| Formula | Space group | System | Method | Remark | Substitution energy E_sub [eV] |
|---|---|---|---|---|---|
| FeIrO4 | I41md | Mn substituting for Fe, 1 in 4 | DFT-PBEsol | - | -1.14 |
| silicon-III | - | Mo at a substitutional site, 1 of 64 replaced | PET-OMat-S (machine-learned potential) | - | 1.89 |
| N4Ti2VZr | #166 | substitutional S impurity at the N site (next to 3 Ti and 3 Zr), 1 of 16 replaced | r2SCAN+D3(BJ)-ATM | - | 2.31 |
| keatite (silica) | #96 | substitutional Pd impurity at the Si site (site 1 of 2), 1 of 12 replaced | r2SCAN+rVV10 | - | 10.79 |
| EuKS4Si | #11 | substitutional Al impurity at the Si site, 1 of 4 replaced | PET-OMat-S (machine-learned potential) | - | -0.10 |
| chalcopyrite copper aluminum disulfide | - | substitutional vanadium impurity at the Cu site, 1 of 10 replaced | DFT (LDA) | doubtful: it includes the strain energy of another functional's geometry | 1.81 |
| Al2Au4Sr3 | #12 | substitutional Cu impurity at the Au site (3-fold site), 1 of 12 replaced | DFT (r2SCAN) | - | 1.37 |
| Cd4Mg3S6Se | #8 | substitutional Au impurity at the Cd site (site 1 of 4), 1 of 8 replaced | DFT (r2SCAN) | - | 2.48 |